crystal, symmetry, functional, result
chromium fluoride (CrF3), R-3c, vdW-DF3-opt2, calculated VBM–CBM gap 1.76 eV
manganese silicide (Mn15Si26), I-42d, optB88-vdW, magnetic moment per atom 0.01 μ_B/atom